Calculated properties

| formula | system | functional | remark | net Pt growth per cycle (100 °C) [atoms/nm²] | net Pt growth per cycle (200 °C) [atoms/nm²] | net Pt growth per cycle (300 °C) [atoms/nm²] | net Pt growth per cycle (400 °C) [atoms/nm²] |
|---|---|---|---|---|---|---|---|
| Pt-on-Pt(111) thermal ALD (pulse sequence: Pt(acac)2, O₃, H₂) | doses: 10 Pa for 2 s then 100 Pa for 10 s then 100 Pa for 10 s, with 5 s purges, acac: acetylacetonate | a mean-field microkinetic model on r2SCAN+rVV10//rev-vdW-DF2 (worse than guessing on published processes) | this model missed its lab check; the model has no sink for the precursor's carbon, so any that stays limits growth; self-limited growth | 1.5 | 1.6 | 1.8 | 1.5 |